Pt3Ru2 in R-3m, +1.6% biaxial strain parallel to (0001) | r²SCAN | ε_⊥ (normal to the (0001) plane): -1.212 %
quartz (SiO2) in P3_221, +1% biaxial strain parallel to (0001) | r²SCAN | ε_⊥ (normal to the (0001) plane): -0.211 %
PtHfS4 in P-3m1, -2% biaxial strain parallel to (0001) | HSE06+D3 | ε_⊥ (normal to the (0001) plane): 1.518 %
CaMgO2 in R-3m, -2.4% biaxial strain parallel to (0001) | r²SCAN | ε_⊥ (normal to the (0001) plane): 1.120 %
Nb2TiPtS8 in P3m1, +2.4% biaxial strain parallel to (0001) | r²SCAN+D3(BJ) | ε_⊥ (normal to the (0001) plane): -1.681 %
ordered Si0.5Sn0.5 in P6_3mc, +1% biaxial strain parallel to (0001) | HSE06 | ε_⊥ (normal to the (0001) plane): -0.398 %
Zn4MgSe3Te2 in R3m, -1% biaxial strain parallel to (0001) | HSE06 | ε_⊥ (normal to the (0001) plane): 0.614 %
InAlN2 in R-3m, +1.2% biaxial strain in the (0001) plane | r²SCAN | ε_⊥ (normal to the (0001) plane): -0.442 %
4H-Ag in P6_3/mmc, +2% biaxial strain parallel to (0001) | r²SCAN | ε_⊥ (normal to the (0001) plane): -1.522 %
3R-TaS2 in R3m, +2% biaxial strain in the (0001) plane | r²SCAN+D3(BJ) | ε_⊥ (normal to the (0001) plane): -0.519 %
8H-SiC, +1% biaxial strain parallel to (0001) | r²SCAN | ε_⊥ (normal to the (0001) plane): -0.170 %
O3-CoNaO2 in R-3m, +1% biaxial strain parallel to (0001) | PBEsol (remark: doubtful) | ε_⊥ (normal to the (0001) plane): -0.618 %
Mn2SrBa2O8 in R-3m, +0.75% biaxial strain parallel to (0001) | HSE06 | ε_⊥ (normal to the (0001) plane): -0.535 %
ordered In0.25Al0.75N in P3m1, +0.8% biaxial strain parallel to (0001) | r²SCAN | ε_⊥ (normal to the (0001) plane): -0.443 %
ThNF in R-3m, +1.5% biaxial strain parallel to (0001) | HSE06 | ε_⊥ (normal to the (0001) plane): -1.265 %
ordered PbSe0.5Te0.5 in R-3m, +1.5% biaxial strain parallel to (0001) | r²SCAN | ε_⊥ (normal to the (0001) plane): -1.552 %